Computed values

Compound & Space group & System & Theory & Remark & Mean electron mass [electron masses] \\
\hline
scheelite-type silver pertechnetate & I4_1/a & under 3 GPa pressure & PBE & - & 1.03 \\
monoclinic NbTaAl2O8 & Cm & +2% (010) biaxial strain, out-of-plane dimension fixed & PBE & doubtful & 1.72 \\
cubic BiRb3 & Fm-3m & under 2 GPa pressure & r2SCAN & - & 0.14 \\
Hf3S5Se & P3m1 & - & PBE+D3(BJ) & - & 0.54 \\